Calculated properties

Crystal, Space group, Method, Remark, Formation energy [eV per atom], lab value
VZrCN, I41md, PBEsol, -, -1.0, -
MgYAu2Zn2, P-3m1, PET-OMat-S (machine-learned potential), -, -0.6, -
AuK2H, R-3m, WC, -, -0.1, -
Nb2Cu4TlKS8, Pm, LDA, doubtful: it includes the strain energy of another functional's geometry, -0.8, -
AlInCdSe4, I-4, BLYP, -, -0.9, -
Zr2NbMo3, R-3m, PBEsol, -, -0.1, -
Ta2Mg2O7, C2/m, SCAN+rVV10, -, -3.1, -
InZr2C, R-3m, MACE-MPA-0 (machine-learned potential), -, -0.7, -
YTeBr, P4/nmm, r2SCAN, -, -1.8, -
NbTiCN, Pmm2, TM, -, -0.8, -
δ-Al3Ni2, P-3m1, PET-OMat-S (machine-learned potential), -, -0.6, formation enthalpy = -282.6 kJ/mol (δ)
CdZn5Se2Te4, P3m1, PET-OMAD-S (machine-learned potential), -, -0.5, -
ordered Cs0.5Rb0.5VN2, F-43m, r2SCAN, -, -1.0, -
AlMoSi, Fdd2, LDA, -, -0.4, -
TlKSe3, Cmc21, TPSS, doubtful: it includes the strain energy of another functional's geometry, -0.6, -
Pt2CaBP, I4mm, optB86b-vdW, -, -0.7, -